Computed values

- Ga₇P₃Sb₄ (space group No. 160): BLYP+D3(BJ) formation energy -0.19 eV/atom
- CsRbPt₃S₄ (space group No. 65): MACE-MPA-0+D3(BJ) (machine-learned potential) volume 24.2 Å³ per atom